Calculated properties

RuTi (Pm-3m), Ge impurity, Δμ_i ≤ 0 and vacancy E_f ≥ 0 as the only bounds on the rich limits, no limits from other compounds / PBEsol on r²SCAN geometries (remark: the same calculation in r2SCAN missed its lab check; this route is in doubt) / activation energy for Ru-vacancy-mediated diffusion at equilibrium under Ru-rich conditions, referenced to the most stable site 8.91 eV / Q (V_Ti mechanism, equilibrium, Ru-rich, from the most stable site) 4.89 eV / Q (V_Ru mechanism, equilibrium, Ti-rich, from the most stable site) 5.21 eV / activation energy for Ti-vacancy-mediated diffusion at equilibrium under Ti-rich conditions, referenced to the most stable site 7.22 eV